When K₃BN₂ in R-3c, no. 167 is calculated with DFT-r2SCAN, the EFG Vzz (K) is -2.38 ×10²¹ V/m², the EFG asymmetry parameter η at the K site is 0.52, the K quadrupolar coupling magnitude is 3.47 MHz, the K NQR frequency ν_NQR (highest line) is 1.81 MHz, the EFG Vzz (B) is -3.42 ×10²¹ V/m² and the EFG asymmetry parameter η at the B site is 0.00. We ran DFT-r2SCAN on La3Ga2Si in Pnma and found that its EFG Vzz (Si) is -2.84 ×10²¹ V/m² and its EFG asymmetry parameter η at the Si site is 0.29. When Ba₄AgF₁₀ in R-3m, no. 166 is calculated with DFT-r2SCAN, the EFG Vzz (Ag) is 22.4 ×10²¹ V/m² and the EFG asymmetry parameter η at the Ag site is 0.00. When CaCoAgP in P4/nmm is calculated with DFT-r2SCAN, the EFG Vzz (Ca) is -1.73 ×10²¹ V/m², the EFG asymmetry parameter η at the Ca site is 0.00, the Ca quadrupolar coupling magnitude is 1.71 MHz, the Ca NQR frequency ν_NQR (highest line) is 0.367 MHz, the EFG Vzz (Co) is -1.50 ×10²¹ V/m² and the EFG asymmetry parameter η at the Co site is 0.01. When CsFeCr2O8 in P-3 is calculated with r2SCAN+U, the EFG Vzz (Cs) is 1.31 ×10²¹ V/m², the EFG asymmetry parameter η at the Cs site is 0.00, the Cs quadrupolar coupling magnitude is 0.109 MHz, the Cs NQR frequency ν_NQR (highest line) is 0.023 MHz, the EFG Vzz (Fe) is -0.33 ×10²¹ V/m² and the EFG asymmetry parameter η at the Fe site is 0.03. When K₂Al₂Si₃S₁₀ in Fdd2, no. 43 is calculated with r2SCAN+rVV10, the EFG Vzz (K) is 0.64 ×10²¹ V/m², the EFG asymmetry parameter η at the K site is 0.32, the K quadrupolar coupling magnitude is 0.932 MHz, the K NQR frequency ν_NQR (highest line) is 0.474 MHz, the EFG Vzz (Al) is 1.09 ×10²¹ V/m² and the EFG asymmetry parameter η at the Al site is 0.31. We ran r2SCAN+rVV10 on BaY₂Se₃ in P-3m1, no. 164 and found that its EFG Vzz (Ba) is -7.72 ×10²¹ V/m², its EFG asymmetry parameter η at the Ba site is 0.00, its Ba quadrupolar coupling magnitude is 44.1 MHz, its Ba NQR frequency ν_NQR (highest line) is 22.0 MHz, its EFG Vzz (Y) is 0.47 ×10²¹ V/m² and its EFG asymmetry parameter η at the Y site is 0.00. When Cs3KNp2Te6 in C2/m is calculated with r2SCAN+rVV10, the EFG Vzz (K) is 0.94 ×10²¹ V/m², the EFG asymmetry parameter η at the K site is 0.37, the K quadrupolar coupling magnitude is 1.37 MHz and the K NQR frequency ν_NQR (highest line) is 0.700 MHz. When PdAuSe₂ in R-3m, no. 166 is calculated with DFT-r2SCAN, the EFG Vzz (Se) is 3.31 ×10²¹ V/m² and the EFG asymmetry parameter η at the Se site is 0.00. We ran DFT-r2SCAN on Mg₂MnTiN₄ in P2/m, no. 10 and found that its EFG Vzz (Mn) is -1.22 ×10²¹ V/m², its EFG asymmetry parameter η at the Mn site is 0.83, its Mn quadrupolar coupling magnitude is 9.74 MHz, its Mn NQR frequency ν_NQR (highest line) is 2.65 MHz, its EFG Vzz (Ti) is 0.64 ×10²¹ V/m² and its EFG asymmetry parameter η at the Ti site is 0.43. When RuRhIn₂ in P4/mmm, no. 123 is calculated with DFT-r2SCAN, the EFG Vzz (In) is 3.87 ×10²¹ V/m², the EFG asymmetry parameter η at the In site is 0.82, the In quadrupolar coupling magnitude is 72.3 MHz and the In NQR frequency ν_NQR (highest line) is 11.4 MHz. We ran DFT-r2SCAN on Mn₂PtGe in P4/mmm, no. 123 and found that its EFG Vzz (Mn) is -3.13 ×10²¹ V/m², its EFG asymmetry parameter η at the Mn site is 0.87, its Mn quadrupolar coupling magnitude is 25.0 MHz, its Mn NQR frequency ν_NQR (highest line) is 6.75 MHz, its EFG Vzz (Ge) is -6.43 ×10²¹ V/m² and its EFG asymmetry parameter η at the Ge site is 0.00. When YSc₂Cu₄Si₄ in Immm, no. 71 is calculated with DFT-r2SCAN, the EFG Vzz (Cu) is -1.38 ×10²¹ V/m², the EFG asymmetry parameter η at the Cu site is 0.71, the Cu quadrupolar coupling magnitude is 7.35 MHz and the Cu NQR frequency ν_NQR (highest line) is 3.98 MHz. We ran r2SCAN+U on CaVO₃ in P-1, no. 2 and found that its EFG Vzz (Ca) is 1.43 ×10²¹ V/m², its EFG asymmetry parameter η at the Ca site is 0.99, its Ca quadrupolar coupling magnitude is 1.41 MHz, its Ca NQR frequency ν_NQR (highest line) is 0.271 MHz, its EFG Vzz (V) is 3.43 ×10²¹ V/m² and its EFG asymmetry parameter η at the V site is 0.94. When Mn(PO₄)(OH) in P-1, no. 2 is calculated with r2SCAN+U, the EFG Vzz (H) is 3.38 ×10²¹ V/m², the EFG asymmetry parameter η at the H site is 0.15, the H quadrupolar coupling magnitude is 0.233 MHz, the H NQR frequency ν_NQR (highest line) is 0.183 MHz, the EFG Vzz (P) is 1.55 ×10²¹ V/m² and the EFG asymmetry parameter η at the P site is 0.25. When NpNiAsN in P4/nmm, no. 129 is calculated with DFT-r2SCAN, the EFG Vzz (Ni) is 1.68 ×10²¹ V/m², the EFG asymmetry parameter η at the Ni site is 0.00, the Ni quadrupolar coupling magnitude is 6.56 MHz, the Ni NQR frequency ν_NQR (highest line) is 3.28 MHz, the EFG Vzz (As) is 3.65 ×10²¹ V/m² and the EFG asymmetry parameter η at the As site is 0.00. When Rb₂IrAgH₆ in P-3m1, no. 164 is calculated with DFT-r2SCAN, the EFG Vzz (H) is 1.16 ×10²¹ V/m², the EFG asymmetry parameter η at the H site is 0.04, the H quadrupolar coupling magnitude is 0.080 MHz and the H NQR frequency ν_NQR (highest line) is 0.061 MHz. We ran DFT-r2SCAN on pyrochlore-type PbTcO₃ and found that its EFG Vzz (O) is 3.99 ×10²¹ V/m², its EFG asymmetry parameter η at the O site is 0.36, its O quadrupolar coupling magnitude is 2.47 MHz and its O NQR frequency ν_NQR (highest line) is 0.722 MHz. We ran DFT-r2SCAN on SrCa₃Pt in Cmmm, no. 65 and found that its EFG Vzz (Sr) is -0.52 ×10²¹ V/m², its EFG asymmetry parameter η at the Sr site is 0.14, its Sr quadrupolar coupling magnitude is 3.83 MHz and its Sr NQR frequency ν_NQR (highest line) is 0.637 MHz. We ran r2SCAN+rVV10 on Hf₂SbSe₂ in R-3m, no. 166 and found that its EFG Vzz (Hf) is 0.93 ×10²¹ V/m², its EFG asymmetry parameter η at the Hf site is 0.00, its Hf quadrupolar coupling magnitude is 75.5 MHz, its Hf NQR frequency ν_NQR (highest line) is 16.2 MHz, its EFG Vzz (Sb) is -3.88 ×10²¹ V/m² and its EFG asymmetry parameter η at the Sb site is 0.00. When SmPtP in P-6m2, no. 187 is calculated with DFT-r2SCAN, the EFG Vzz (P) is -4.53 ×10²¹ V/m² and the EFG asymmetry parameter η at the P site is 0.00. When YCuMnTe3 in Cmcm is calculated with r2SCAN+rVV10, the EFG Vzz (Y) is -1.08 ×10²¹ V/m², the EFG asymmetry parameter η at the Y site is 0.98, the EFG Vzz (Cu) is 1.02 ×10²¹ V/m², the EFG asymmetry parameter η at the Cu site is 0.88, the Cu quadrupolar coupling magnitude is 5.42 MHz and the Cu NQR frequency ν_NQR (highest line) is 3.04 MHz. We ran DFT-r2SCAN on SrCa₅Cd₄ in P4/mmm, no. 123 and found that its EFG Vzz (Sr) is -2.49 ×10²¹ V/m², its EFG asymmetry parameter η at the Sr site is 0.00, its Sr quadrupolar coupling magnitude is 18.4 MHz and its Sr NQR frequency ν_NQR (highest line) is 3.06 MHz. When Ni₃Zn₂Al₈ in Cmmm, no. 65 is calculated with DFT-r2SCAN, the EFG Vzz (Zn) is 2.19 ×10²¹ V/m², the EFG asymmetry parameter η at the Zn site is 0.03, the Zn quadrupolar coupling magnitude is 6.45 MHz and the Zn NQR frequency ν_NQR (highest line) is 1.93 MHz.